First-principles data

1. Al3 N7 Sc4 (space group Cm, monoclinic), oxygen atom occupying a nitrogen lattice site (site 4 of 7), 1-in-21 replacement: r²SCAN+D3(BJ) (remark: doubtful) ΔE_sub -2.69 eV